crystal; space group; functional; Kurtz–Perry effective second-harmonic generation coefficient d_KP [pm/V]; maximum SHG coefficient d for parallel pump and harmonic polarizations [pm/V]; Miller's delta [pm/V]
AgInSnTe4; I-4; DFT (r2SCAN); 194; 265; 0.219